Computed values

the reaction cyclo[CCH2CH2CHCHCH2CH2CH]* → cyclo[CCH2CH2CHCHCHCH2CH]* + H* on Rh(211) by rev-vdW-DF2 (remark: not checked against measurements) => ΔE_r (each adsorbed species calculated separately) -0.31 eV
Cu-on-Al substitutional defect at a CsCl-type NiAl Σ5 (310)[001] symmetric tilt CSL boundary, number of solute atoms per unit GB area = 3.86 nm⁻² by PBEsol + Landauer transport (remark: the same calculation in r2SCAN missed its lab check on pure metals' clean boundaries; may not be converged) => solute-induced increase in specific grain boundary resistance -0.007 fΩ m², area-normalized resistance 0.549 fΩ m², average electron reflection coefficient 35.6 %, Landauer conductance per unit cross-sectional area 0.6481 ×10¹⁵ S/m²
Cu2O(100) with a bridging OH density of 5.6 nm⁻², as a model of the native oxide on Cu, H2 adsorbed on a full inhibitor layer of acetylacetone (enol) (bound by Hacac + OH* → C5H7O2* + H2O; 2.8 per nm²), in-plane cell area 1.43 nm² by r2SCAN+rVV10 => difference in cell dipole moment, after minus before adsorption (positive if its positive end points outward) 0.00 e Å, shift in the adsorption energy due to zero-point vibrations 0.04 eV, harmonic ΔS of adsorption at 250 °C and 1 bar -61 J/(mol K)
amorphous In-Ga-Zn-O (In:Ga:Zn = 3:1:2), Ga atom (bonded to 5 O; 3.90 Å from the defect) at an O vacancy holding one H (charge -1; as H on metal; the missing O was bonded to 3 In and 1 Zn; nearest metals In at 1.7 Å, In at 2.1 Å, In at 2.5 Å, In at 2.7 Å and Zn at 3.7 Å) by r²SCAN (remark: not checked against measurements; a learned potential made the glass; it may ionize in a larger cell; metals trap two of the electrons, and in HSE06 such forms are almost never as stable as charge +1; without the cell's charged background, about 0.2 eV higher per unit of positive charge; with the core hole its sign may differ) => initial-state gallium 1s core-electron binding energy minus its mean value in the film without defects 0.07 eV, initial-state ΔBE(Ga 1s) vs. the same atom without the defect 0.01 eV
reaction between adsorbed cyclo[C(CH(CH3)2)CH(O)CHC(CH2)CHCH] and adsorbed O that yields adsorbed cyclo[C(C(CH3)2)CH(O)CHC(CH2)CHCH] and OH on Ru(0001) by r2SCAN+rVV10//rev-vdW-DF2 (remark: not checked against measurements) => ΔE_r (each adsorbed species calculated separately) 0.71 eV
monoclinic HfO2 (P21/c, monoclinic), substitutional iridium on the hafnium site (IrHf), spin magnetic moments of 1 and 0 μB in charge states -4 and -5, respectively, metastable in charge state -4 by HISS (remark: it has rearranged away from the named sites; one charge is never the lowest (negative U); an unsure charge correction; such values missed their lab check) => E_rel (q = -4, from the q = -5 geometry) 1.17 eV, Huang–Rhys factor on the q = -4 potential energy surface, starting from the q = -5 structure 38, ħΩ (charge -4, -4/-5 configuration coordinate) 25 meV, E_rel (q = -5, from the q = -4 geometry) 1.13 eV, Huang–Rhys factor on the q = -5 potential energy surface, starting from the q = -4 structure 38, ħΩ (charge -5, -4/-5 configuration coordinate) 25 meV
La/Mo co-substituted HfO2 (monoclinic, P21/c) with cation fractions of 12.5% and 6.25%, respectively, no applied stress, one SQS realization with cell contents Hf26La4Mo2O64 by r2SCAN+rVV10 (remark: not checked against measurements; the monoclinic phase is strongly distorted) => ΔE relative to the polar Pca2_1 phase -19.9 meV per formula unit
WAlB (Cmcm), r2SCAN structure, axes c < a < b by r2SCAN + Boltzmann transport with a constant mean free path (remark: this method missed its lab check; a component's sign depends on the scattering that is assumed; so anisotropic that a polycrystal's value can lie far from the mean) => low-field ordinary Hall constant at 295 K for a field applied along the a direction (positive if hole-like) -12.3 ×10⁻¹⁰ m³/C, ordinary low-field Hall coefficient R_H for B ∥ b at 295 K (negative for electrons) -5.94 ×10⁻¹⁰ m³/C, ordinary Hall resistivity per unit field ρ_H/B at 295 K for weak B along c (negative for electron-like conduction) -8.60 ×10⁻¹⁰ m³/C, ordinary Hall effect (OHE) coefficient averaged over orientations at 295 K (weak field, negative for electrons) -8.95 ×10⁻¹⁰ m³/C
hydroxylated hexagonal La2O3(0001), with 10.0 OH per nm², surface O atom (bonded to 2 La, and to Hf of the adsorbate; 0.3 Å below the adsorbate-free surface's top heavy atom) beside the adsorbed product of the step O-H* + Hf(NMe2)4 → O-Hf(NMe2)3* + HNMe2, coverage 0.83 per nm² by PBEsol ΔSCF on r2SCAN+rVV10 geometries (remark: its lab check passed, but had no case like this; one of several forms of this termination; the surface is metastable, as it has a lower form; the product may have lower forms; a little less sure, as it converged slowly) => O 1s XPS peak position on a binding-energy scale zeroed at the adsorbate-free surface's vacuum level and calibrated with one measured line 532.51 eV
defective SrHfO3 in the perovskite structure with 1 O vacancy and 1 Hf-site Ca per 8 f.u., zero-stress geometry in P1, lowest-energy atomic arrangement found, axes chosen so that a_pc ≤ b_pc ≤ c_pc by PBEsol (remark: not checked against measurements; the cell is polar, so this may be a frozen ferroelectric's response; includes local shifts around the defects) => polarization estimated from nominal ionic charges 4.7 μC/cm²
amorphous In-Ga-Zn-O (In:Ga:Zn = 1:1:2), O atom (bonded to 1 Ga and 3 Zn; 3.40 Å from the defect) at an O vacancy (charge 0; the missing O was bonded to 1 In and 2 Zn; nearest metals In at 1.8 Å, Zn at 1.8 Å, Zn at 2.2 Å, Zn at 2.8 Å and In at 3.4 Å) by LAK on r2SCAN geometries (remark: such values missed their lab check; a learned potential made the glass) => C_Q(¹⁷O) 2.96 MHz
layer of SiO2 on top of Si3N4, Si atom (bonded to 3 O at 1.66 to 1.67 Å; 1.7 Å from the defect's centre; 3.7 Å into the amorphous SiO2 from the interface) at an O vacancy (charge -1; spin moment 1 μB; 2.7 Å into the amorphous SiO2 from the interface) in a stack by HSE06 (remark: one small model of the interface) => q_IAO(Si) in the ground state 1.12 e
amorphous In-Ga-Zn-O (In:Ga:Zn = 4:1:1), O atom (bonded to 2 In and 1 Ga; 3.50 Å from the defect) at interstitial H (charge +1; as a hydroxyl; nearest metals In at 2.5 Å, In at 2.6 Å, In at 2.8 Å, Ga at 3.1 Å and In at 3.1 Å) by r²SCAN (remark: not checked against measurements; a learned potential made the glass; without the cell's charged background, about 0.2 eV higher per unit of positive charge; with the core hole its sign may differ) => initial-state oxygen 1s core-electron binding energy minus its mean value in the film without defects -0.19 eV, initial-state ΔBE(O 1s) vs. the same atom without the defect 0.18 eV
ZrO2 in the tetragonal P42/nmc structure with Ba replacing 6.25% of the cations, charge-balanced by vacancies on 3.12% of the O sites, in-plane lattice fixed to the polar phase's (001) plane at -2% biaxial strain, most stable orientation of this phase, one Zr30Ba2O62 special quasirandom structure by r²SCAN (remark: not checked against measurements; the tetragonal cell is distorted, and is tetragonal only on average) => mean high-frequency relative permittivity 4.95
ZrO2 in the tetragonal P42/nmc structure with Cr replacing 12.5% of the cations, charge-balanced by vacancies on 3.12% of the O sites, no applied stress, one SQS realization with cell contents Zr28Cr4O62 by PBEsol (remark: not checked against measurements; the tetragonal cell is distorted, and is tetragonal only on average) => calculated electronic band gap (counting any defect levels) 0.7 eV
4H-SiC (P63mc, hexagonal), phosphorus–oxygen defect pair (PSi–OC), 4H polytype, charge +1, Cs symmetry, atom: the defect's O, with 3 Si as neighbours by HSE06 at r2SCAN's lattice => highest single-atom vibrational wavenumber with all other atoms frozen 554 cm-1
amorphous Ga-Zn oxide (Ga:Zn = 1:1), O atom (neighbours Ga at 1.82 Å (which has 4 O), Zn at 1.92 Å (4 O), Zn at 1.97 Å (4 O); 2.42 Å from the defect) at interstitial H (charge 0; as H on metal; nearest metals Zn at 1.8 Å, Zn at 1.9 Å, Zn at 2.2 Å, Zn at 2.6 Å and Zn at 2.8 Å) by r²SCAN (remark: a learned potential made the glass; the structure isn't a minimum in HSE06; this form is never the stable one in HSE06) => atomic s spin population ρ_s in the PAW sphere 0.005 electrons, atomic p spin population (PAW sphere) 0.096 electrons
GaN in the flat-layer P6_3/mmc-type hexagonal structure (planarity imposed), with Mg on 33.3% and Ta on 16.7% of cation sites, no applied stress, one SQS realization with cell contents Ga24Mg16Ta8N48 by r²SCAN (remark: not checked against measurements) => cell length a 3.477 angstrom, unit-cell edge c 4.437 angstrom
Co (P63/mmc, hexagonal), cleavage fracture on a (0001) plane decorated with In_Co substitutional defects, indium sheet concentration 4.78/nm², equivalent to 1 in every 4 primitive planar cells, neutral supercell, split at an interlayer distance of 1.98 Å by PBEsol (remark: this method missed its lab check) => relaxed ΔW_sep per In atom (bulk-to-surface E_seg, negative if embrittling) -2.28 eV, relaxed (W_sep − W_sep,pure)/W_sep,pure -34.5 %
CdTe (F-43m), interstitial Cu at the coherent twin boundary on (111), a rotation twin, charge +1 by r²SCAN (remark: not checked against measurements) => minimum segregation energy over sites in the planar fault, for the side of the polar fault on which the defect has the lower energy, negative if bound to the fault -0.034 eV
reaction Ti(CH3CH(CH3)O)(NH)* → Ti(CH3CH(CH3)O)* + NH* on N/Ti-terminated TiN(100) by RPBE//rev-vdW-DF2 => activation barrier relative to the adsorbed reactant 2.38 eV
amorphous SiO2 surface bearing 4.1 OH groups per nm², reaction O-[C3H9Si]* + Hf(NEtMe)4 → O-Hf(NEtMe)3* + [C3H9Si]NEtMe (Hf(NEtMe)4 = tetrakis(ethylmethylamido)hafnium) at a full inhibitor layer of (dimethylamino)trimethylsilane (bound by SiMe3(NMe2) + H* → SiC3H9* + C2H7N; 2.8 per nm²), less one molecule per cell,, 10 Pa gas pressure, 1.45 nm² cell by transition-state theory on rev-vdW-DF2//r2SCAN+rVV10 (remark: not checked against measurements; one patch of a glass that a learned potential made; the slab has a lower form; with estimated vibrations) => decadic logarithm of the rate coefficient in s⁻¹ for reaction out of the adsorbed state at 250 °C -15.8
gas-phase dissociative electron attachment e⁻ + InCl2(NMe2) → InCl2 + NMe2⁻ by r2SCAN-D4//ωB97X-D3(BJ) (remark: not checked against measurements) => thermodynamic threshold (T = 0 K) 1.68 eV
one Si atom filling a single Cu vacancy 1.0 Å beneath the Al-terminated (001) facet of CuAl2 (θ) by rev-vdW-DF2 (remark: this method missed its lab check on pure metals) => formation energy of substitutional Si on the Cu site (referenced to the elemental solids) 0.70 eV